Calculated properties

1. adsorbate-free Cu(111) surface, ordered monolayer of the thiol C11H24OS (R-SH → RS* + ½ H2, R = 11-hydroxyundecyl), coverage 5.21 molecules nm⁻², 2 per surface cell: rev-vdW-DF2 (remark: this kind of calculation missed its lab check; without the metal adatoms that real thiolates bind; such changes were mostly too negative) change in work function on coating -0.18 eV